{"formula": "gas-phase reaction BiI3 + NH3 → BiI2(NH2) + HI", "xc": "CCSD(T)//PBE0-D3(BJ)", "remark": "not checked against measurements", "298 K reaction enthalpy [kJ mol⁻¹]": 116.4}